{"formula": "(010) orthorhombic CrCoP surface", "sg": "Pnma, no. 62", "case": "3.5-Å-thick slab", "xc": "hybrid DFT (HSE06)", "remark": "doubtful: it includes the strain energy of another functional's geometry", "surface energy [J/m²]": 1.85}
{"formula": "monoclinic Sn2Ge3S2Se3", "sg": "Cm, no. 8", "xc": "MACE-MPA-0 (machine-learned potential)", "volume [Å³ per atom]": 24.3}
{"formula": "rhombohedral Zr2V3Al", "sg": "R-3m, no. 166", "case": "zinc substituting for aluminum, substitution level 1/4", "xc": "DFT (r2SCAN)", "lattice constant a [Å]": 5.084, "lattice constant c [Å]": 13.51, "mean distance from the doped site to its 12 nearest neighbours [Å]": 2.835, "change in volume per atom [%]": -0.512}
{"formula": "Ag2MoBr6", "sg": "R-3", "xc": "hybrid DFT (HSE06)", "largest spin moment on one atom [μB]": 1.752}
{"formula": "monoclinic As2SSe2", "sg": "C2/m, no. 12", "xc": "r2SCAN+D3(BJ)", "median energy of the optical transitions [eV]": 2.427}
{"formula": "(100) monoclinic Ag2Al surface", "sg": "C2/m, no. 12", "case": "19.8-Å-thick slab", "xc": "EAM (force field)", "surface energy [J/m²]": 1.07}
{"formula": "(100) monoclinic TeSe5 surface", "sg": "C2, no. 5", "case": "21.1-Å-thick slab", "xc": "DFT (PBEsol)", "calculated smallest direct gap [eV]": 0.563}
{"formula": "rhombohedral RhSb3S8", "sg": "R-3m, no. 166", "xc": "rMS-RPBEl", "remark": "doubtful: it includes the strain energy of another functional's geometry", "formation energy [eV per atom]": -0.10}
{"formula": "orthorhombic InGaSb2", "sg": "Pmc21, no. 26", "case": "tin substituting for indium, substitution level 1/8", "xc": "PET-OMat-S (machine-learned potential)", "substitution energy [eV]": 0.39}
{"formula": "Ga4NP2As", "sg": "P3m1", "case": "(11-20) surface, 9.3 Å film", "xc": "PET-OMat-S (machine-learned potential)", "remark": "doubtful: the cells may differ in a second way, such as a distortion that only some of them made, so their differences needn't come from the stated change", "surface energy [J/m²]": 0.23}
{"formula": "(100) tetragonal YRh2Zn4 surface", "sg": "P42/mnm, no. 136", "case": "11.0-Å-thick slab", "xc": "DFT (r2SCAN)", "work function [eV]": 4.10}
{"formula": "triclinic Ni7PdCu2Ag2", "sg": "P1, no. 1", "xc": "EAM (force field)", "shear modulus (Hill average) [GPa]": 34.14, "Young's modulus (Hill average) [GPa]": 93.72, "highest zone-centre vibration of the computed cell [cm⁻¹]": 258.4, "energy of mixing from Pd4CuAg and Ni4CuAg in the C2/m structure [meV/atom]": 9.651, "Poisson's ratio (Hill average)": 0.373, "longitudinal speed of sound in a polycrystal [km/s]": 4.240}